Computed values

Q: What does r2SCAN+rVV10 give for zinc-blende CdSe in F-43m (temperature: 150)?
A: The κph ∥ c (150 K, BTE, r2SCAN) is 18.66 W/(m K).